Computed values

LaRh$_6$Ge$_4$ in P-6m2, #187 by r2SCAN => ΔE$_f$ -0.8 eV/atom
CALYO in I4mm, #107 by r2SCAN => electronic dielectric constant 3.81, lowest optical phonon frequency ω$_{opt}$(Γ) 128 cm^-1, highest Γ-point phonon frequency including LO–TO splitting 867 cm^-1, average frequency of the IR-active modes 170 cm^-1
double perovskite Sr$_2$ZnTeO$_6$ in I4/m, #87 by HSE06 => V/N 13 Å3/atom
K3Ag2Au2Se2 in P-3m1 by r2SCAN => ρ$_{calc}$ 5.92 g/cm^3, energy relative to competing phases 150 meV atom⁻¹, E$_{coh}$ 2.87 eV/atom, N(E$_F$) 0.06 per eV per atom
CaLaRu$_4$Si$_4$ in P4/mmm, #123 by r2SCAN+rVV10 => net magnetization 0.0 Bohr magnetons per atom
Rb$_2$TlI$_3$ in P-3m1, #164 by HSE06 => calculated bandgap energy 3.9 eV
double perovskite Cs2AgAsCl6 in Fm-3m by r2SCAN => conduction-band effective mass 0.35 m0
Li2Hf3ON4 in Immm by r2SCAN, averaged at 300 K => average effective mass of holes 0.45 m0
KInGeTe$_4$ in I222, #23, element: In by PET-OMAD, harmonic (on a structure that the potential relaxed and DFT didn't) => lowest zone-center optical phonon frequency (MLIP, imaginary shown as negative) 11 cm^-1, ω$_{max}$(Γ) (MLIP, no LO-TO splitting) 225 cm^-1, lowest phonon frequency at cell-doubling wavevectors from a machine-learning potential (negative if imaginary) 13 cm^-1, frequency of the most unstable phonon mode with a machine-learned interatomic potential (negative, or 0 if all modes are stable) 0 cm^-1, highest phonon wavenumber calculated with a machine-learning force field 231 cm^-1, mean phonon frequency ⟨ω⟩ (MLIP) 104 cm^-1
YNb$_4$TcOs$_4$ in P4/mmm, #123 by isotropic Eliashberg theory in r2SCAN => r2SCAN superconducting transition temperature from isotropic Eliashberg theory 1.9 K
TmIr$_3$B$_2$ in P6/mmm, #191 by PBEsol, Reuss's bound at 300 K => Reuss-averaged bulk modulus at 300 K (PBEsol) 260.1 GPa
Ag2SeO3 in P31m by r2SCAN+rVV10 => m$_h$* along the heaviest direction 28.98 m0, DOS effective mass m$_d$* for holes 7.20 m0, energy separation to the next band at the valence band maximum 0.00 eV, smallest separation ΔE$_{min}$ to the next band for near-edge hole states 0.00 eV